## ZnAlAsO in #29
HSE06 results
calculated minimum vertical band gap: 1.677 eV